When Ba2Mg3O5 in Cmc21 is calculated with r2SCAN+rVV10, the magnetic moment is 0.0 μB per atom.